gallium(I) tetrachloroaluminate [P2$_{1}$/c], O substituting for Cl (site 2 of 4), 1 in 16 by rVV10 -> substitution energy 0.22 eV
TaCaAs$_{2}$ [R$\bar{3}$m], P substituting for As, 1 in 14 by DFT (PBEsol) -> substitution energy -0.44 eV
Cu3SbS4 [Pmn21], As substituting for Sb, 1 in 4 by DFT (PBEsol) -> substitution energy 0.15 eV
Ba3Hf2O7 [I4/mmm], Y substituting for Ba (9-fold site), 1 in 6 by SOGGA11 (remark: doubtful: it includes the strain energy of another functional's geometry) -> substitution energy 0.82 eV
zinc-blende cadmium monosulfide [F$\bar{4}$3m], Ge substituting for S, 1 in 16 by HSE06 hybrid DFT (remark: doubtful: it includes the strain energy of another functional's geometry) -> substitution energy 4.32 eV
C1b RhMnSb, In substituting for Sb, 1 in 8 by r2SCAN meta-GGA -> substitution energy 0.87 eV
RhW$_{3}$B$_{3}$ [Cmcm], S substituting for B (next to 2 B), 1 in 18 by r²SCAN+SOC -> substitution energy 4.19 eV
Ni$_{2}$TiHfGe$_{4}$ [P4mm], Ta substituting for Hf, 1 in 4 by optB86b-vdW (remark: doubtful: it includes the strain energy of another functional's geometry) -> substitution energy 1.06 eV